First-principles data

Calculations on a slab model of the monoclinic Hf0.5Zr0.5O2 (110) surface (P21/c, free-standing, 8 cation layers) (interleaved Hf and Zr planes, each face modified by 3 replacement(s) of one O with 2 F per 38 Å² cell) with one-shot HSE06 on r2SCAN+rVV10 orbitals and geometries (remark: not checked against measurements) yield a specific surface energy (mean of both faces, relative to the crystal and free HF and H2O at 0 K) of -0.7 J/m^2, a relative energy (references: monoclinic P21/c bulk, free HF and free H2O, 0 K) of -208.1 meV per cation, a bulk energy of the parent phase with respect to monoclinic P21/c bulk of 0.1 meV per cation, a substitution energy per O replaced with 2 F, relative to the clean slab, with HF as reactant and H2O as by-product (negative if exothermic) of -1.702 eV and an ionisation energy minus that of the adsorbate-free film (taken from the bulk valence band edge, mean of both sides) of 3.68 eV.